DFT results

| crystal | space group | functional | cell volume per atom [Å³ per atom] |
|---|---|---|---|
| Li2ZnGeTe4 | I-42m | PBEsol | 28.7 |